First-principles data

We ran r2SCAN on zinc sulfate (#63) and found that its low-frequency dielectric constant is 9.9.
We ran r2SCAN on SnSb2O6 (#162) and found that its low-frequency dielectric constant is 36.2.
We ran r2SCAN on BaTb2O4 (Pnma) and found that its low-frequency dielectric constant is 18.7.
We ran r2SCAN on CuLu3O6 (#2) and found that its low-frequency dielectric constant is 16.3.
We ran r2SCAN and r2SCAN+rVV10 on CsSb (P212121) and found that its low-frequency dielectric constant is 9.9.
We ran r2SCAN and r2SCAN+rVV10 on In2Mg2Se4S (#164) and found that its low-frequency dielectric constant is 12.7.
We ran r2SCAN+U and HSE06 on FeAl2TeO8 (Cmmm) and found that its low-frequency dielectric constant is 13.1.
When Sr4NaB3N6 (#229) is calculated with r2SCAN, the low-frequency dielectric constant is 12.1.